Computed values

SCAN predicts that VWN2 [Pmm2] has a density of states within about 0.4 eV of the Fermi level of 0.440 states/eV per atom.
GGA-PBE predicts that AuCu$_{2}$ (11-20) [P-3m1, trigonal] (5.4 Å thin film) has a calculated band gap of 0.00 eV.